compound; space group; system; theory; remark; result
isolated neutral Ne–Pt diatomic system; -; lowest state found, head-on (180° c.m. scattering), c.m. energies; scalar-relativistic Hartree-Fock; "not checked against measurements; lacks spin-orbit coupling, which matters here"; "distance of closest approach r0 at E = 1 eV 2.104 Å; distance of closest approach r0 at E = 3 eV 1.796 Å; distance of closest approach r0 at E = 10 eV 1.475 Å; distance of closest approach r0 at E = 30 eV 1.233 Å; distance of closest approach r0 at E = 100 eV 0.975 Å"
perovskite BaZrO3 with 4 Ba replaced by Ca in a supercell of 8 formula units; -; single SQS realization in space group Pm, no external stress, a ≤ b ≤ c in the pseudocubic frame; PBEsol; not checked against measurements; "lattice parameter a 4.093 Å; b 4.095 Å; c 4.102 Å; volume per formula unit 68.74 Å³"
the gas-phase dissociative ionization e⁻ + GeMe(vinyl) → GeMe + C2H3⁺ + 2 e⁻; -; -; r2SCAN-D4//ωB97X-D3(BJ); not checked against measurements; thermochemical onset at 0 K 11.75 eV
HfZrO4; Pc; interstitial H next to interstitial O, polar orthorhombic phase, Hf and Zr in alternate (001) planes, charge +1, on the O site with 2 Zr at 2.04 to 2.16 Å and 1 Hf at 2.13 Å, atom: Zr with 8 O at 2.10 to 2.34 Å, 2.1 Å from the defect; HSE06 ΔSCF on r2SCAN geometries; such values missed their lab check, which had only other elements; Zr 3d core-level shift relative to the perfect crystal 0.17 eV
intermediate in the gas-phase ligand metathesis TaI5 + AlH3 → TaHI4 + AlH2I; -; singlet, with both the reactant and the product bonds; PBE0-D3(BJ)//ωB97X-D3(BJ); not checked against measurements; enthalpy at 298 K with respect to the infinitely separated reactants -141.2 kJ mol⁻¹
Sc-substituted wurtzite GaN (50% cation-site substitution); -; (0001) film, in-plane biaxial strain -3%, a single quasi-random Ga24Sc24N48 configuration, best (lowest) unconstrained path found for reversing P in 48 f.u.; PBEsol; not checked against measurements; ferroelectric switching barrier 75.5 meV per formula unit
cubic NaAg2; #227; structure optimized with r2SCAN; r2SCAN with spin–orbit coupling + Boltzmann transport with a constant mean free path; not checked against measurements; "three-axis average of the transverse orbital MR at a field-mean free path product of 100 T nm 1.1 %; three-axis average of the transverse orbital MR at a field-mean free path product of 1000 T nm 36 %; longitudinal orbital magnetoresistance Δρ/ρ at Bℓ = 100 T nm, averaged over three axes 0.41 %; longitudinal orbital magnetoresistance Δρ/ρ at Bℓ = 1000 T nm, averaged over three axes 22 %"
conversion of the ring substituent C(C)(CH3) to C(C)(CH2) in adsorbed cyclo[C(C(C)(CH3))CHCC(C)CHCH] by O*, with formation of OH*, on Ru(10-11); -; -; rev-vdW-DF2; -; "length of the breaking C-H bond in the transition state 1.53 Å; length of the forming H-O bond in the transition state 1.12 Å; imaginary frequency of the transition state (magnitude, rigid slab) 922 cm-1; q_Bader(ads) at the TS -2.16 e; zero-point energy contribution to the forward activation barrier -0.15 eV"